First-principles data

crystal, symmetry, case, functional, remark, result
amorphous indium gallium zinc oxide with an atomic ratio of In:Ga:Zn = 1:1:2, -, "Zn atom (bonded to 4 O; 3.10 Å from the defect) at an O vacancy holding one H (charge -1; as H on metal; the missing O was bonded to 1 In and 3 Zn; nearest metals Zn at 1.7 Å, In at 1.8 Å, Zn at 2.2 Å, Zn at 2.5 Å and Zn at 3.5 Å)", HSE06 on r2SCAN geometries, "such values missed their lab check; a learned potential made the glass; it may ionize in a larger cell; metals trap two of the electrons, and in HSE06 such forms are almost never as stable as charge +1", ⁶⁷Zn quadrupolar coupling constant C_Q -21.8 MHz
O-vacancy defect close to the Al2O3-on-InP(001) interface (InP termination: In), -, "0.1 Å into the amorphous Al2O3 from interface 1, the upper cation-terminated (001) face of InP against Al2O3, at a site bonded to 1 Al + 2 In", TASK, one site in one model; includes a wider rearrangement of the stack; not converged with the cell's size; a lower structure may be missing; the same calculation in HSE06 missed its lab check, effective correlation energy U for defect charge q = +1 -0.35 eV
a-GaZnO (Ga:Zn = 1:2), -, "O atom (bonded to 2 Ga and 1 Zn; to 2 Ga and 2 Zn without the defect; 3.10 Å from the defect) at interstitial H (charge -1; as a hydroxyl; nearest metals Ga at 2.5 Å, Zn at 2.6 Å, Zn at 2.7 Å, Zn at 2.8 Å and Ga at 2.8 Å)", HSE06 on r2SCAN geometries, "such values missed their lab check; a learned potential made the glass; metals trap two of the electrons, and in HSE06 such forms are almost never as stable as charge +1; the sign means little, as η is near 1", ¹⁷O quadrupole coupling C_Q (eQV_zz/h) -3.51 MHz
the reaction Si2H6* → SiH3SiH2* + H* on Mo(321) precovered with 6.3 I per nm², -, 1.11 nm² cell, optB88-vdW//rev-vdW-DF2, "the same calculation in rev-vdW-DF2 missed its lab check on clean surfaces' barriers; the layer rearranges into a higher form than its reference, and a lower one may exist; the saddle is mainly another motion than the bond's breaking", apparent activation energy relative to the gas-phase reactant -1.05 eV
"chlorine-doped Zn2SnO4 (P4122) (Cl on 1.56% of O sites, 7.7 × 10²⁰ Cl atoms per cm³)", -, "periodic array of neutral dopants, site beside 3 Zn and 1 Sn, at the undoped r2SCAN lattice, no spin-orbit coupling", TASK on r2SCAN geometries, not checked against measurements, electron Fermi energy referenced to the conduction band edge 0.882 eV
CoSi, "P213, No. 198", "He(i), additional low-energy He_i geometry, neighbours Si ×3 and Co ×4, nearest pristine-lattice Si site at 1.66 Å", r2SCAN, -, Bader charge on He -0.22 e; Bader atomic volume of helium 3.4 Å³
"NH2/H-terminated AlN(10-10) (one NH2 on each top-layer Al, one H on each top-layer N)", -, "surface N atom (bonded to 2 H and Al, and to Hf of the adsorbate; donating 2 H bonds to N; 0.1 Å above the adsorbate-free surface's top heavy atom) beside intact adsorbed Hf(NMe2)4, surface coverage 1.08 nm⁻²", r2SCAN on r2SCAN+rVV10 geometries, -, N Bader charge (ground state) -1.60 e; Bader charge of N with the core hole (hole charge included) -1.43 e
bare Ge(100) p(2×2) surface with tilted dimers, -, "surface Ge atom (bonded to 3 Ge, and to Cl of the adsorbate; 0.5 Å below the adsorbate-free surface's top heavy atom) beside the adsorbed product of the step SiCl3* → SiCl2* + Cl* (earlier: Si2Cl6 dissociates at its bond to SiCl3; SiCl3 = trichlorosilyl), surface coverage 0.78 nm⁻²", r2SCAN ΔSCF on r2SCAN+rVV10 geometries, "its lab check passed, but had no case like this; a 3p hole stands in for the 3d one; the product may have lower forms", "Ge 3d5/2 core ionization energy (relative to the vacuum level of the surface with no adsorbate, calibrated using one experimental peak) 34.28 eV; XPS chemical shift of Ge 3d5/2 from the substrate component 0.48 eV; initial-state contribution to the Ge 3d5/2 core-level shift relative to the substrate peak 0.29 eV; final-state (screening) contribution to the Ge 3d5/2 binding energy shift from the substrate line 0.19 eV"
the aqueous half-reaction [CeF4(H2O)4] + e⁻ ⇌ [CeF4(H2O)3]⁻ + H2O, -, -, ωB97M-V/C-PCM//B3LYP-D4 with no outer waters and a literature proton hydration energy, the same calculation in ωB97M-V/SMD missed its lab check, standard-state reduction potential referenced to SHE 0.46 V
amorphous Ga2O3 (a-Ga2O3), -, hydroxyl's H at an O vacancy holding two H (charge +2), LAK on r2SCAN geometries, "such values missed their lab check, which had only other elements; a learned potential made the glass", mean abs(C_Q) for ²H over 8 sites 0.203 MHz; ²H C_Q magnitude (min. of 8 sites) 0.122 MHz; highest absolute value of C_Q(²H) across 8 sites 0.263 MHz; 1σ spread in the magnitude of C_Q(²H) across 8 sites 0.051 MHz
"Si0.5Ge0.5(100)-(2×1), with one H on each dimer atom", -, "C atom (in C2H6Al; bonded to 3 H and Al; one of 2 alike) of the adsorbed product of the step Si-H* + AlMe3 → Si-AlMe2* + CH4, coverage 0.82 per nm²", r2SCAN ΔSCF on r2SCAN+rVV10 geometries, not checked against measurements; one random arrangement of the alloy; the product may have lower forms, C 1s CLS (reference: C bonded to 3 H and Al in TMAl gas) -0.96 eV; ΔBE_initial(C 1s) vs. C bonded to 3 H and Al in AlMe3(g) 0.51 eV; screening contribution to the C 1s CLS relative to gas-phase trimethylaluminum (C bonded to 3 H and Al) -1.47 eV
a-InZnO (In:Zn = 1:1), -, "Zn atom (bonded to 4 O; 3.75 Å from the defect) at interstitial H (charge -1; as H on metal; nearest metals Zn at 1.7 Å, Zn at 1.8 Å, Zn at 2.8 Å, Zn at 3.1 Å and In at 3.5 Å)", HSE06 on r2SCAN geometries, such values missed their lab check; a learned potential made the glass; usually not the lowest form at this charge, ⁶⁷Zn quadrupolar coupling constant C_Q 15.7 MHz
intermediate in the aqueous cleavage of the Si-Cl bond of Si(SiH3)3-Cl (a cluster model of silicon after a halogen's etch) by HF, -, "6 further explicit waters, etchant at 1 mol/L, associative path; at this point: adduct", ωB97M-V/SMD//B3LYP-D4, -, Si(central)–Cl(leaving) Wiberg index 0.31; intrinsic atomic orbital (IAO) charge on the Si center 0.43 e; charge of the departing Cl atom in the intrinsic atomic orbital basis -0.67 e; Wiberg bond index of the newly formed Si–F bond 0.41
additional O atom in a-TaB2, -, "cell-averaged, most favourable site 50 % filled, coexisting with ideal triplet O2 gas", RPBE on rescaled r2SCAN geometries, "not checked against measurements; a most stable site has a host atom moved to another place, and a lower one may have been missed; a learned potential made the glass", "log10 gas pressure (bar, 25 °C) -52.8; log10 gas pressure (bar, 100 °C) -40.2; log10 gas pressure (bar, 400 °C) -17.9"
amorphous In-Ga-Zn oxide (In:Ga:Zn = 3:2:1), -, "O atom (bonded to 3 In and 1 Zn; 3.63 Å from the defect) at an O vacancy (charge +2; the missing O was bonded to 3 In; nearest metals In at 2.0 Å, In at 2.3 Å, In at 2.4 Å, Ga at 3.1 Å and Ga at 3.4 Å)", HSE06 on r2SCAN geometries, such values missed their lab check; a learned potential made the glass, ¹⁷O quadrupole coupling C_Q (eQV_zz/h) -3.66 MHz
amorphous In-Ga oxide (In:Ga = 1:2), -, "O atom (bonded to 1 In and 2 Ga; 3.68 Å from the defect) at interstitial H (charge -1; as H on metal; nearest metals Ga at 1.8 Å, In at 2.0 Å, In at 2.7 Å, Ga at 3.2 Å and In at 3.4 Å)", LAK on r2SCAN geometries, such values missed their lab check; a learned potential made the glass; usually not the lowest form at this charge, ¹⁷O quadrupole coupling C_Q (eQV_zz/h) 5.19 MHz
HfO4Zr, "Pc, No. 7", "Au(Hf), total magnetization (μB): 1 for q = -2, 0 for q = -3", r2SCAN, it has rearranged away from the named sites; such values missed their lab check, energy released on relaxing charge state -2 from the equilibrium geometry of charge state -3 to its own 1.58 eV; energy released on relaxing charge state -3 from the equilibrium geometry of charge state -2 to its own 1.29 eV
NV2, "P-31m, No. 162", Mg(V), r2SCAN, -, Bader charge on Mg 1.64 e; local magnetic moment on Mg 0 μ_B; Ω_rel 2.9 Å³; closest Mg-N contact 2.05 Å
the reaction Si3H8* → SiH3SiH2* + SiH3* on Si-terminated C54-TiSi2(111) precovered with 4.4 CH3CH(CH3)O per nm², -, 1.36 nm² cell, optB88-vdW//rev-vdW-DF2, "not checked against measurements; the surface itself rearranges; the layer rearranges into a lower form than its reference; an adsorbed state may be short-lived; it may split as it lands; the layer rearranges into a higher form than its reference, and a lower one may exist; the layer has a lower arrangement that the search missed; the search may have missed a lower arrangement of the layer", energy of reaction with all species adsorbed separately 1.32 eV
"aqueous conversion of [Cu(H2P2O7)(H2O)2]⁻ (distorted T-shaped, singlet, ligand bound by 1 phosphoryl O, protonated at phosphoryl O ×2) to [Cu(H2P2O7)(H2O)]⁻ (T-shaped, singlet, ligand bound by 2 phosphoryl O, protonated at phosphoryl O ×2)", -, "balanced by liquid water; ligand, in any protonation state: pyrophosphate", LC-ωPBE-D3(BJ)/SMD//B3LYP-D4 with no outer waters, not checked against measurements, standard ΔG at 25 °C -10.0 kJ/mol
H transfer to the surface (SiH3CH3* → SiH2CH3* + H*) on the Si-terminated (112) slab of tetragonal MoSi2 with a preadsorbed Cl layer of 8.1 atoms nm⁻², -, 1.24 nm² surface supercell, rev-vdW-DF2, "this method missed its lab check on clean surfaces' barriers; the layer has a lower arrangement that the search missed; the surface itself rearranges; the layer rearranges into a higher form than its reference, and a lower one may exist; may include a further rebuilding of the surface", apparent activation energy relative to the gas-phase reactant 1.35 eV
"hydroxylated rutile-phase SnO2(110) with 4.7 and 4.7 nm⁻² of terminal and bridging OH respectively, after substituting Br for 4.7 nm⁻² of OH", -, surface unit cell of 1.29 nm², r2SCAN+rVV10, from a provisional projection; sensitive to the slab's thickness, "mean ICOHP per Br-Sn bond, added Br with 1 Sn neighbors -4.61 eV; mean BO(Br–Sn) by ICOBI, added Br bonded to 1 Sn 0.69"
P vacancy near the interface between HfO2 and In-terminated InP(001), -, "2.0 Å into the InP from interface 2, the lower cation-terminated (001) face of InP against HfO2, at a site bonded to 4 In", HISS, one site in one model; includes a wider rearrangement of the stack; the same calculation in HSE06 missed its lab check, "Et − Ev (+1/0), InP 1.35 eV; Et − Ev (0/-1), InP 1.45 eV"
"Si(OH)2F-CH2SiH3 Si-C bond oxidation by peracetic acid (PAA) in water, cluster model of SiC or SiCO", -, "3 additional explicit water molecules, 1 M etchant, stepwise oxidation", ωB97M-V/SMD//B3LYP-D4, "this method missed its lab check; probably too high, as this functional overestimates saddles with a long O-O bond", "overall free-energy barrier ΔG‡ (25 °C, largest climb from the reactants or any earlier minimum) 151.2 kJ/mol; per-bond log10 TST rate (rate in s⁻¹) for 1 M etchant at T = 25 °C -13.7; log10 of the dilute-limit bimolecular TST rate constant per bond in M⁻¹ s⁻¹ at 25 °C -13.7"
the reaction Hf(NH2)F2* → Hf(HF)(NH)F* on Hf/N-terminated HfN(100), -, -, r2SCAN+rVV10//rev-vdW-DF2, this method puts whole depositions too far uphill, energy of reaction with all species adsorbed separately 2.16 eV
low-cristobalite SiO2(101) (single-silanol coverage: 4.9 nm⁻²), -, "band of the torsion of OH bonded to Si (mixed with the antisymmetric Si-O stretch of O bonded to two Si; one mode per cell) at the reacting site after the step O-H* + SiMe3(NC4H8) → O-SiMe2(NC4H8)* + CH4, 1.6 nm² supercell", r2SCAN+rVV10, not checked against measurements; the product may have lower forms, IIR per cell (E ⊥ surface) 120 km/mol
amorphous In-Ga oxide (In:Ga = 2:1), -, "O atom (of a hydroxyl; neighbours In at 2.20 Å (which has 6 O), In at 2.20 Å (7 O), In at 2.48 Å (6 O); H at 0.989 Å; 0.99 Å from the defect) at interstitial H (charge +1; as a hydroxyl; nearest metals In at 2.5 Å, In at 2.6 Å, Ga at 2.6 Å, In at 3.0 Å and In at 3.3 Å)", r2SCAN, such values missed their lab check; a learned potential made the glass, ¹⁷O quadrupole coupling C_Q (eQV_zz/h) -5.07 MHz; quadrupole asymmetry parameter η 0.53
"Al/Mo co-substituted Pca2₁ Hf0.5Zr0.5O2 (Al on 12.5% of cation sites, Mo on 6.25% of cation sites)", -, "cell relaxed to zero stress, single Hf13Zr13Al4Mo2O64 SQS, all units switched together via the tetragonal structure", HSE06 on r2SCAN+rVV10 geometries, not checked against measurements; the tetragonal structure is distorted; the reversed state isn't stable, energy barrier to attain the tetragonal phase 6.2 meV per formula unit
orthorhombic Hf0.5Zr0.5O2 sandwiched between two TiN(111) electrodes with 5.6 extra O/nm², -, added Y atom (bonded to 7 O at 2.16 to 2.69 Å; 2.9 Å into the orthorhombic Hf0.5Zr0.5O2 from the electrode's outer plane that the polarization points towards) at Y on Hf's site (2.9 Å into the orthorhombic Hf0.5Zr0.5O2 from the electrode's outer plane that the polarization points towards) in a stack, PBEsol ΔSCF on r2SCAN geometries, "atoms' shifts narrowly missed their lab check; one small model of the interface; the oxide has a head-to-head domain wall; a final state screened by an electron from the metal, up to 1 eV under the poorly screened one; the oxide's binding energies are probably too high", "ΔBE (Y 3d, Fermi-referenced solid minus vacuum-referenced YF3 gas) -8.28 eV"
amorphous Ga-Zn oxide (Ga:Zn = 1:1), -, "Zn atom (bonded to 4 O at 1.95 to 2.10 Å), defect-free, quenched sample 7", r2SCAN, such values missed their lab check; a learned potential made the glass, ⁶⁷Zn quadrupolar coupling constant C_Q -22.1 MHz; quadrupole asymmetry parameter η 0.62
β-Si3N4(0001) with respective NH2 and NH surface densities of 6.0 and 6.0 nm⁻², -, "reaction Al-N-H* + TaCl5 → Al-N-TaCl4* + HCl (next cycle's ligand exchange; following N-H* + AlMe3 → N-AlMe2* + CH4 and then N-AlMe2* + NH3 → N-AlMe(NH2)* + CH4 and then N-AlMe(NH2)* + NH3 → N-Al(NH2)2* + CH4; the grafted Al is bonded to one N and two NH2 of the surface), 1.50 nm² surface cell", rev-vdW-DF2//r2SCAN+rVV10, not checked against measurements, "net energy change from isolated reactants to isolated products -1.11 eV; reaction energy from separated reactants to separated products at the most favorable site found -1.39 eV; ΔE (separated reactants → adsorbed products, before desorption) -1.53 eV; gaseous product desorption energy 0.41 eV"
Al7N8Sc, "Cm, No. 8", "Pd(i), ordered alloy, at the chemical-potential limit that minimizes the defect formation energy, μ_Pd = -0.13 eV referenced to the element", r2SCAN with HSE06 band edges, a lower state may be missing; the host itself is unstable; the chemical potentials are unsure; not checked against measurements, defect formation energy of the +1 charge state for EF at the valence band edge 3.36 eV